DFT results

C8Rb (Fddd, orthorhombic) was studied in DFT (r2SCAN), where its λ at the reflectance dip equals 470 nm and its reflectivity at the bottom of the spectral dip equals 1 %. Within hybrid DFT (HSE06), Cs2S3SeY2 (P3m1, trigonal) is found to have a calculated electronic band gap of 2.7 eV. Within r²SCAN+rVV10, CsMgSbTe3 (P2_1/m, monoclinic) is found to have a mean atoms-in-molecules (AIM) basin volume for Cs of 40.1 Å^3, a mean atoms-in-molecules (AIM) basin volume for Mg of 7.3 Å^3, a mean atoms-in-molecules (AIM) basin volume for Sb of 25.8 Å^3 and a mean atoms-in-molecules (AIM) basin volume for Te of 50.3 Å^3. Within DFT (r2SCAN), Hf3CuSi3 (C2/m) is found to have an occupation n_5d per Hf atom of 3.3, a centre of gravity of the occupied Hf 5d states with respect to the Fermi energy of -2.59 eV, an occupation n_3d per Cu atom of 9.6, a centre of gravity of the occupied Cu 3d states with respect to the Fermi energy of -4.30 eV, an occupation n_3p per Si atom of 3.0 and a centre of gravity of the occupied Si 3p states with respect to the Fermi energy of -3.98 eV.